DFT results

compound; theory; remark; result
ZnO(11-20)/Ba5Nb4O15(0001) heterojunction; r²SCAN+rVV10 with HSE06 band edges; -; "valence band discontinuity ΔE_v (positive if higher in ZnO) 0.973 eV; conduction band discontinuity ΔE_c (positive if higher in ZnO) -0.606 eV"
CaCN2(01-12) with a Zr(10-10) overlayer; r²SCAN+rVV10; this method failed a lab check: work of separation; work per unit area to separate the interface into two free surfaces 1.22 J/m²
BP(110)/InGaP2(112) [zincblende (110)] heterojunction; r²SCAN+rVV10 with HSE06 band edges; -; "valence band discontinuity ΔE_v (positive if higher in BP) 0.135 eV; conduction band discontinuity ΔE_c (positive if higher in BP) 0.304 eV"
vertical Mo0.5W0.5Se2/PbBi2Te4 heterostructure of monolayers; r²SCAN+rVV10; -; "interlayer binding energy 15.2 meV Å⁻²; van der Waals gap 3.59 Å; interfacial dipole -0.00681 eV"
hexagonal CdS(0001)A with a WSe2(0001) overlayer; r²SCAN+rVV10; -; "work per unit area to separate the interface into two free surfaces 0.365 J/m²; shortest distance across the interface 3.21 Å; interfacial dipole -0.383 eV"
monoclinic Ga2O3(100) with a ZnSe(110) overlayer; r²SCAN+rVV10; -; "work per unit area to separate the interface into two free surfaces 0.347 J/m²; shortest distance across the interface 2.11 Å; interfacial dipole 0.220 eV"
NiSi2/InAs(110); DFT (r2SCAN); -; specific interface energy γ_i 1.02 J/m²
I-42d CaGeN2(100) on P-3m1 BaMg2P2(10-11); r²SCAN+rVV10; -; "work per unit area to separate the interface into two free surfaces 1.25 J/m²; shortest distance across the interface 2.03 Å; interfacial dipole -0.540 eV"